At the HSE06 hybrid DFT level, Mn on Ga's site next to a vacancy of N in wurtzite GaN (P63mc) (charge +3, spin 2, about Cs symmetry, nucleus: N with 1 Mn at 1.88 Å and 3 Ga at 1.93 to 1.99 Å, 1.88 Å from the atom with the most spin, mean of 2 alike) shows a ¹⁴N Fermi contact hyperfine constant of 0.17 MHz, a nitrogen-14 anisotropic hyperfine parameter (A∥ − a)/2 of -1.28 MHz, a quadrupolar coupling constant C_Q for nitrogen-14 of -1.17 MHz, an asymmetry parameter of the electric-field-gradient (EFG) tensor of 0.64, a spin-up minus spin-down electron count in the atom's Voronoi cell of 0.013 electrons and a s contribution to the site's PAW-sphere spin magnetisation of -0.001 electrons.

At the HSE06 hybrid DFT level, chromium on the boron site in BN (F-43m, no. 216) (charge -1, spin 2, about Cs symmetry, nucleus: N with 3 B at 1.50 to 1.51 Å and 1 Cr at 1.84 Å, 1.84 Å from the atom with the most spin) shows a ¹⁴N Fermi contact hyperfine constant of -3.05 MHz, a nitrogen-14 anisotropic hyperfine parameter (A∥ − a)/2 of -0.41 MHz, a quadrupolar coupling constant C_Q for nitrogen-14 of -1.92 MHz, an asymmetry parameter of the electric-field-gradient (EFG) tensor of 0.02, a spin-up minus spin-down electron count in the atom's Voronoi cell of 0.026 electrons and a s contribution to the site's PAW-sphere spin magnetisation of -0.005 electrons.

According to DD-PBE0 on HSE06 geometries, chromium on the aluminum site in AlN (charge 0, spin 3/2, about Cs symmetry, nucleus: N with 3 Al at 1.89 Å and 1 Cr at 1.97 Å, 1.97 Å from the atom with the most spin) has a ¹⁴N Fermi contact hyperfine constant of -3.09 MHz, a nitrogen-14 anisotropic hyperfine parameter (A∥ − a)/2 of -0.84 MHz, a quadrupolar coupling constant C_Q for nitrogen-14 of 0.69 MHz and a spin-up minus spin-down electron count in the atom's Voronoi cell of 0.011 electrons.

According to r2SCAN on HSE06 geometries, the complex formed by aluminum on the silicon site and aluminum on the silicon site in Si₂N₂O (Cmc2₁, no. 36) (charge +1, spin 3/2, about C1 symmetry, nucleus: N with 2 Si at 1.77 to 1.78 Å and 1 Al at 1.89 Å, 2.91 Å from the atom with the most spin) (remark: in a test radical the isotropic part was over 25% off the all-electron value) has a ¹⁴N Fermi contact hyperfine constant of 12.2 MHz and a nitrogen-14 anisotropic hyperfine parameter (A∥ − a)/2 of 10.1 MHz.

At the PBEsol on HSE06 geometries level, Cd on Si's site in β-Si3N4 (P63/m) (charge 0, spin 1, about Cs symmetry, nucleus: N with 2 Si at 1.71 Å and 1 Cd at 2.13 Å, 3.22 Å from the atom with the most spin) shows a ¹⁴N Fermi contact hyperfine constant of 4.87 MHz, a nitrogen-14 anisotropic hyperfine parameter (A∥ − a)/2 of 9.65 MHz, a quadrupolar coupling constant C_Q for nitrogen-14 of 2.06 MHz and a spin-up minus spin-down electron count in the atom's Voronoi cell of 0.399 electrons.

According to r2SCAN on HSE06 geometries, the complex formed by nitrogen on the oxygen site and calcium on the yttrium site in bixbyite Y₂O₃ (charge +2, spin 1, on the Y site with 6 O at a mean 2.28 Å, about C1 symmetry, nucleus: N with 1 O at 1.26 Å, 1 Ca at 2.45 Å and 2 Y at 2.67 to 2.70 Å, part of the defect and with the most spin) (remark: in a test radical the isotropic part was over 25% off the all-electron value) has a ¹⁴N Fermi contact hyperfine constant of 36.3 MHz and a nitrogen-14 anisotropic hyperfine parameter (A∥ − a)/2 of -18.3 MHz.